{"formula": "reaction AlH(hfac)* → Al(hfac)* + H* on Ir(111)", "case": "hfac: hexafluoroacetylacetonate", "xc": "harmonic transition-state theory on optB88-vdW//rev-vdW-DF2", "remark": "the same calculation in rev-vdW-DF2 missed its lab check on barriers; no saddle was found on the path", "log10 of the backward rate constant in s⁻¹ (300 °C, per site at unit coverages)": 12.7}
{"formula": "the reaction Ru(chd)(CO)2* → Ru(chd)(CO)* + CO* on Ru(0001)", "case": "chd: 1,3-cyclohexadiene", "xc": "harmonic transition-state theory on optB88-vdW//rev-vdW-DF2", "remark": "the same calculation in rev-vdW-DF2 missed its lab check on barriers; an adsorbate's ring lies on the surface, and has nearly left its metal", "log10 of the backward rate constant in s⁻¹ (300 °C, per site at unit coverages)": 9.7}
{"formula": "Cl loss from SiHCl3* to give SiHCl2* and Cl* on the Si-terminated (111) facet of NiSi2 already carrying 15.6 Ni adatoms per nm²", "case": "simulation cell of 1.15 nm² in the surface plane", "xc": "harmonic transition-state theory on RPBE//rev-vdW-DF2", "remark": "may be too fast, as any rise to the separated fragments isn't counted; a reactant or product has no intact minimum", "log10 of the backward rate constant in s⁻¹ (300 °C, per site at unit coverages)": 7.5}
{"formula": "reaction MoH2Cp2* → MoH2(Cp)* + (Cp)* on Mo(110)", "xc": "harmonic transition-state theory on rev-vdW-DF2", "remark": "this method missed its lab check on barriers; it probably has a faster way to split", "log10 of the backward rate constant in s⁻¹ (300 °C, per site at unit coverages)": 7.8, "log10 of the reaction probability per collision from the gas (300 °C)": 0.0}
{"formula": "the reaction Pt(cyclo[CCHCHCHCH])* → Pt* + cyclo[CCHCHCHCH]* on Pt(111)", "xc": "harmonic transition-state theory on rev-vdW-DF2", "remark": "this method missed its lab check on barriers; the saddle has no imaginary mode on a rigid slab", "log10 of the backward rate constant in s⁻¹ (300 °C, per site at unit coverages)": 10.4}
{"formula": "SiH3Cl* scission to SiH2Cl* + H* over Ni-terminated δ-phase Ni2Si (100) (lattice axes b < a < c) carrying 2.9 preadsorbed PF3 per nm²", "case": "simulation cell of 1.05 nm² in the surface plane", "xc": "harmonic transition-state theory on RPBE//rev-vdW-DF2", "remark": "the layer rearranges into a higher form than its reference, and a lower one may exist", "log10 of the backward rate constant in s⁻¹ (300 °C, per site at unit coverages)": 12.0}
{"formula": "the reaction SiH2I2* → SiHI2* + H* on Co/Si-terminated CoSi(100) precovered with 8.5 Cl per nm²", "case": "1.17 nm² cell", "xc": "harmonic transition-state theory on r²SCAN+rVV10//rev-vdW-DF2", "remark": "the same calculation in rev-vdW-DF2 missed its lab check on clean surfaces' barriers; the surface itself rearranges; the layer rearranges into a higher form than its reference, and a lower one may exist; the slab's lower magnetic state isn't used", "log10 of the backward rate constant in s⁻¹ (300 °C, per site at unit coverages)": 9.0}
{"formula": "reaction Cu(dmap)2* → Cu(dmap)* + dmap* on Al/Cu-terminated θ-CuAl2(101)", "case": "dmap: 1-dimethylamino-2-propoxide", "xc": "harmonic transition-state theory on RPBE//rev-vdW-DF2", "remark": "it probably has a faster way to split", "log10 of the backward rate constant in s⁻¹ (300 °C, per site at unit coverages)": 1.5, "log10 of the reaction probability per collision from the gas (300 °C)": 0.0}
{"formula": "surface reaction NH(ads) → H(ads) + N(ads) on Si/Ti-terminated Ti5Si3(0001)", "xc": "harmonic transition-state theory on rev-vdW-DF2", "remark": "this method missed its lab check on barriers; the program warned about an electronic state; an adsorbed atom has sunk below the surface", "log10 of the backward rate constant in s⁻¹ (300 °C, per site at unit coverages)": -19.2}
{"formula": "cyclo[C(CH2CH3)(SiI3)CHCHCHCH]* dissociating to (EtCp)* + SiI3* on the nickel/silicon-terminated NiSi(010) surface (axes b < a < c)", "xc": "harmonic transition-state theory on r²SCAN+rVV10//rev-vdW-DF2", "remark": "the same calculation in rev-vdW-DF2 missed its lab check on barriers; an adsorbate has partly split; the surface itself rearranges", "log10 of the backward rate constant in s⁻¹ (300 °C, per site at unit coverages)": -9.8}
{"formula": "reaction Mo(Cp)* + H* → Mo* + CpH* on Mo/N-terminated β-Mo2N(001)", "xc": "harmonic transition-state theory on RPBE//rev-vdW-DF2", "remark": "only an estimate, as no saddle converged", "log10 of the backward rate constant in s⁻¹ (300 °C, per site at unit coverages)": 7.3}
{"formula": "reaction TaHCp2(NH)* → TaHCp2* + NH* on N-terminated ε-TaN(10-11)", "xc": "harmonic transition-state theory on RPBE//rev-vdW-DF2", "remark": "an adsorbate's ring lies on the surface, and has nearly left its metal", "log10 of the backward rate constant in s⁻¹ (300 °C, per site at unit coverages)": 1.2}
{"formula": "reaction ScI* + H* → Sc* + HI* on Sc/Si-terminated ScSi(010) (axes c < a < b)", "xc": "harmonic transition-state theory on RPBE//rev-vdW-DF2", "remark": "the saddle is mainly another motion than the bond's breaking", "log10 of the backward rate constant in s⁻¹ (300 °C, per site at unit coverages)": 12.4}
{"formula": "WOF4(a) → WOF3(a) + F(a) on Si-terminated t-WSi2(112) predosed to a coverage of 12.1 O atoms/nm²", "case": "simulation cell of 1.24 nm² in the surface plane", "xc": "harmonic transition-state theory on RPBE//rev-vdW-DF2", "remark": "the surface itself rearranges; the layer rearranges into a higher form than its reference, and a lower one may exist; the barrier may be too high, as the path starts above the reactants' lowest state; may include a further rebuilding of the surface; DFT didn't follow the whole path; an earlier saddle may be higher", "log10 of the backward rate constant in s⁻¹ (300 °C, per site at unit coverages)": 3.1}
{"formula": "the reaction SiH2I2* → SiHI2* + H* on Ru/Si-terminated CsCl-type RuSi(110) precovered with 6.2 CO per nm²", "case": "0.97 nm² cell", "xc": "harmonic transition-state theory on r²SCAN+rVV10//rev-vdW-DF2", "remark": "the same calculation in rev-vdW-DF2 missed its lab check on clean surfaces' barriers", "log10 of the backward rate constant in s⁻¹ (300 °C, per site at unit coverages)": 3.1, "log10 of the reaction probability per collision from the gas (300 °C, if the layer doesn't block it)": 0.0}
{"formula": "bond cleavage in SiH2I2* forming SiH2I* + I* on Si-terminated tetragonal MoSi2(112) after preadsorption of 5.6 I atoms nm⁻²", "case": "simulation cell of 1.24 nm² in the surface plane", "xc": "harmonic transition-state theory on optB88-vdW//rev-vdW-DF2", "remark": "the same calculation in rev-vdW-DF2 missed its lab check on clean surfaces' barriers; the surface itself rearranges; the layer rearranges into a higher form than its reference, and a lower one may exist; an adsorbed state may be short-lived; the barrier may be far too high, as the path may not begin at the reactant's lowest pose; the search may have missed a lower arrangement of the layer", "log10 of the backward rate constant in s⁻¹ (300 °C, per site at unit coverages)": 5.6}